{"compound": "InPd4Bi2Sb", "space_group": "Imm2, #44", "method": "N12", "theoretical band gap [eV]": 0.0}
{"compound": "ordered PdIn0.5Al0.5(110) slab", "space_group": "P4/mmm, #123", "system": "d_slab = 4.3 Å", "method": "HISS", "remark": "doubtful: it includes the strain energy of another functional's geometry", "surface energy [J/m2]": 1.2}
{"compound": "CuPbF6", "space_group": "P-1", "method": "PBEsol+U", "theoretical widest gap near the Fermi level [eV]": 1.638, "theoretical gap between filled and empty levels [eV]": 1.638}
{"compound": "TiMo8", "space_group": "I4/mmm", "method": "EAM (force field)", "volume [Å³/atom]": 16}
{"compound": "antifluorite dimagnesium plumbide", "method": "TM", "density of states within about 0.4 eV of the Fermi level [states/eV per atom]": 0.152}
{"compound": "Sc5GeSe5", "space_group": "C2/m", "method": "DFT-PBEsol", "volume [Å³/atom]": 21}
{"compound": "Lu3ScNi2Ga2", "space_group": "I4mm, #107", "method": "SevenNet-0 (machine-learned potential)", "bulk modulus [GPa]": 71}
{"compound": "RhCo2Al3(110) slab", "space_group": "P4/mmm, #123", "system": "d_slab = 8.2 Å", "method": "BEEF-vdW", "theoretical band gap [eV]": 0.0}
{"compound": "LaIr2GeSi(100) slab", "space_group": "I4mm, #107", "system": "d_slab = 12.4 Å", "method": "DFT-PBEsol", "density of states within about 0.2 eV of the Fermi level [states/eV per atom]": 0.466}
{"compound": "Cu2CdHfS4", "space_group": "Fmm2", "method": "DFT-HSE06", "theoretical band gap [eV]": 2.4}
{"compound": "YTaO4 (yttrium orthotantalate)", "space_group": "I41md, #109", "system": "(110) surface, d_slab = 4.9 Å", "method": "DFT-r2SCAN", "ionization energy [eV]": 7.9}
{"compound": "Co3Pd", "space_group": "P63/mmc", "method": "HISS", "remark": "doubtful: the cells may be in different spin or electronic states, so their differences needn't come from the stated change", "net magnetic moment [μB/atom]": 1.5}
{"compound": "MgO (magnesium monoxide)", "space_group": "P63mc, #186", "method": "DFT (LDA)", "remark": "doubtful: it includes the strain energy of another functional's geometry", "formation energy [eV/atom]": -3.0, "experiment": "MgO (cubic, Fm-3m): formation enthalpy -601 kJ/mol, or -3.11 eV/atom"}
{"compound": "BeCdSe2(010) slab", "space_group": "Pmc21, #26", "system": "d_slab = 20.9 Å", "method": "SCAN+rVV10", "remark": "doubtful: it includes the strain energy of another functional's geometry", "surface energy [J/m2]": 0.5}
{"compound": "V2Co2PtNi3", "space_group": "I4mm, #107", "method": "DFT-HSE06", "theoretical band gap [eV]": 0.0}
{"compound": "ordered Ga0.625Al0.375Se0.5S0.5", "space_group": "P3m1, #156", "system": "neutral S vacancy defect (site 2 of 4), relative to the pure elements, supercell of 48 atoms", "method": "rVV10", "formation energy [eV]": 3.1}
{"compound": "Zr4TaC4(100) slab", "space_group": "I4/m, #87", "system": "d_slab = 10.9 Å", "method": "HISS", "remark": "doubtful: it includes the strain energy of another functional's geometry", "surface energy [J/m2]": 2.5}
{"compound": "CaMgGe(001) slab", "space_group": "P4/nmm, #129", "system": "d_slab = 14.6 Å", "method": "BEEF-vdW", "electron affinity [eV]": 2.4}
{"compound": "Ag2HgSnS2Te2", "space_group": "Fmm2", "system": "Cd substituting for Ag, 1 in 8", "method": "DFT-HSE06", "theoretical gap between filled and empty levels [eV]": 0.000}
{"compound": "Pt6Te7I", "space_group": "Cm, #8", "system": "small pair separation", "method": "DFT-HSE06", "remark": "doubtful: it includes the strain energy of another functional's geometry", "interaction energy of the pair (negative for attraction) [eV]": -0.199}
{"compound": "HfNbNiGe2", "space_group": "C2/m, #12", "method": "DFT-r2SCAN", "lattice constant a [Å]": 9.634, "lattice constant b [Å]": 3.895, "lattice constant c [Å]": 9.450, "density [g/cm³]": 10.09, "mean distance to the nearest neighbour [Å]": 2.448, "β of the conventional cell [°]": 118.0}
{"compound": "Ni3Fe4Cu", "space_group": "Cmmm, #65", "method": "WC", "remark": "doubtful: it includes the strain energy of another functional's geometry", "energy of mixing from Ni3Cu5 and Ni3Fe5 in the Cmmm structure [meV/atom]": -12.44}
{"compound": "LaFeCN", "space_group": "P4/nmm, #129", "method": "PET-OMat-S (machine-learned potential)", "lowest optical phonon at the zone centre (negative if imaginary) [cm⁻¹]": 97.36}
{"compound": "ScIBr", "space_group": "P21/m, #11", "method": "r2SCAN+D3(BJ)+SOC", "density of states within about 0.4 eV of the Fermi level [states/eV per atom]": 0.720}